Computed values

We ran r2SCAN meta-GGA on tetragonal Pt4NiCo3 (I4/mmm) and found that its per-atom electron population of the occupied Co(3d) states is 7.6, its DOS-weighted average of E − E_F over occupied Co 3d states is -2.69 eV, its per-atom electron population of the occupied Ni(3d) states is 8.7, its DOS-weighted average of E − E_F over occupied Ni 3d states is -2.06 eV, its per-atom electron population of the occupied Pt(5d) states is 9.0 and its DOS-weighted average of E − E_F over occupied Pt 5d states is -3.78 eV.